Calculations on Ti6AgIn (Pm-3) with DFT (PBEsol) yield an E_f of -0.11 eV atom⁻¹.
With HSE06 hybrid DFT, we obtain for ScZr2N3 (P-3m1) a calculated band gap Eg of 0.00 eV.
With r2SCAN meta-GGA, we obtain for Mg3Nb2O8 (C2/m) (under uniaxial strain of -4.5% in the [001] direction, other dimensions fixed) a frequency of the lowest Γ-point optical mode (negative values denote imaginary frequencies) of 127.9 cm^-1.
Calculations on Li2PbGeS3Se (Cm) with optPBE-vdW yield a calculated band gap Eg of 1.94 eV.
With r2SCAN meta-GGA, we obtain for Cu6SiO8 (F-43m) a mass per unit volume of 4.163 g/cc, a nearest-neighbor distance averaged over all atoms of 1.816 Å, a cell length a of 9.500 Å and a mean distance between the copper site and the 2 closest atoms of 1.907 Å.
Calculations on Zn2Si (Fm-3m) with HSE06 hybrid DFT yield an E_f of 0.12 eV atom⁻¹.
Calculations on HfZr2Ir6Pt3 (C2/m) with SCAN+rVV10 yield a calculated band gap Eg of 0.00 eV.
With DFT (PBEsol), we obtain for SrYSi (I4/mmm) an E_f of -0.47 eV atom⁻¹.
With DFT-LDA, we obtain for HfIr2Cu (P4/mmm) a Debye temperature from elastic constants of 350.6 K.
Calculations on ReFe4 (I4/mmm) with DFT (PBEsol) (remark: without LO-TO splitting) yield a maximum zone-center phonon frequency (no LO-TO splitting) of 312 cm^-1.
With r2SCAN meta-GGA, we obtain for CdTiTeO6 (P312) (constrained to the MgTiTeO6 lattice) a nearest-neighbor distance averaged over all atoms of 1.941 Å and a mean distance between the cadmium site and the 6 closest atoms of 2.233 Å.
Calculations on TiNbMo6 (P4/mmm) with r2SCAN meta-GGA yield a V/N of 15.8 A^3/atom.
With DFT (PBEsol), we obtain for VAgAl2 (P4/mmm) a frequency of the lowest Γ-point optical mode (negative values denote imaginary frequencies) of 82.80 cm^-1.
Calculations on SnPtS2Te2 (P3m1) (ε_biax = -1% in the (0001) plane) with rVV10 (remark: doubtful: it relaxed to a cell whose proportions differ from the given one's by over 8%) yield a frequency of the lowest Γ-point optical mode (negative values denote imaginary frequencies) of 26.99 cm^-1.
Calculations on Mn2CoSn (F-43m) with r2SCAN meta-GGA (remark: without LO-TO splitting) yield a maximum zone-center phonon frequency (no LO-TO splitting) of 245 cm^-1.
With r2SCAN meta-GGA, we obtain for RbYRuH6 (F-43m) (constrained to the KYRuH6 lattice) a nearest-neighbor distance averaged over all atoms of 1.903 Å and a mean distance between the rubidium site and the 12 closest atoms of 2.578 Å.